First-principles data

AlN(0001) slab in which three of every four top aluminum atoms carry NH2 and the fourth carries NH3, reaction Ru(acac)2(CO)2 → Ru(acac)2(CO)* + CO (Ru(acac)2(CO)2 = bis(acetylacetonato)dicarbonylruthenium), in-plane cell area 1.00 nm² by r²SCAN+rVV10 (remark: the polar slab has an unscreened field) → Ru–N separation at the saddle point for the bond that forms 3.71 Å, d_TS(Ru–C) of the bond cleaved in the reaction 3.04 Å, TS imaginary frequency (lower bound) 63 1/cm